First-principles data

Q: What does r²SCAN give for ruthenium disulfide in Pnnm, No. 58?
A: The mean on site force constant (Ru) is 317 N/m and the mean on site force constant (S) is 230 N/m.

Q: What does r²SCAN+SOC give for conduction electrons in wurtzite zinc telluride?
A: The highest power factor over relaxation time (300 K) is 20 ×10¹⁰ W/(m K² s), the highest power factor over relaxation time (600 K) is 73 ×10¹⁰ W/(m K² s) and the highest power factor over relaxation time (900 K) is 130 ×10¹⁰ W/(m K² s).